* amorphous SiO<sub>2</sub> with 4.1 OH/nm², reaction O-H* + Zr(NMe2)4 → O-Zr(NMe2)3* + HNMe2 (Zr(NMe2)4 = tetrakis(dimethylamido)zirconium) at a full inhibitor layer of (dimethylamino)trimethylsilane (bound by SiMe3(NMe2) + H* → SiC3H9* + C2H7N; 2.8 per nm²), 1.45 nm² supercell, gas pressure 10 Pa: transition-state theory on HSE06-D3(BJ)//r²SCAN+rVV10 (remark: not checked against measurements; one patch of a glass that a learned potential made; the slab has a lower form; with estimated vibrations) activation energy for reaction out of the adsorbed state from the Arrhenius equation at 250 °C 1.64 eV, log10 k<sub>fwd</sub> (k<sub>fwd</sub> in s⁻¹, adsorbed reactant) at 250 °C -7.1, lg(k<sub>rev</sub>/s⁻¹), T = 250 °C 5.8, decadic logarithm of the reaction probability per incident molecule at 250 °C -19.7